RbNaSnF$_6$ in Pbcn; HSE06 hybrid DFT; calculated energy gap 7.8 eV